Simulation summary

Task: estimate the transition-state theory on PBEsol with r2SCAN+rVV10's prefactor result for an isolated Cu adatom at an Al-alloyed close-packed step edge on Cu(100) (Al in alternate edge sites) (remark: the same calculation in r2SCAN+rVV10 missed its lab check on barriers; the added element's arrangement is assumed).
Answer: rate per path of hopping along the step's foot (25 °C) 5.4e+06 s⁻¹, rate per path of hopping along the step's foot (100 °C) 8e+07 s⁻¹, rate per path of hopping along the step's foot (250 °C) 1.7e+09 s⁻¹ and rate per path of hopping along the step's foot (400 °C) 9.6e+09 s⁻¹